[r²SCAN] Si2CN4 [Aea2], Ir on Si's site: closest iridium–nitrogen distance, charge state +2 = 1.85 Å, iridium displacement from the lattice site in the +2 charge state = 0.23 Å, closest iridium–nitrogen distance, charge state +1 = 1.86 Å, iridium displacement from the lattice site in the +1 charge state = 0.28 Å, closest iridium–nitrogen distance, charge state 0 = 1.93 Å, iridium displacement from the lattice site in the 0 charge state = 0.39 Å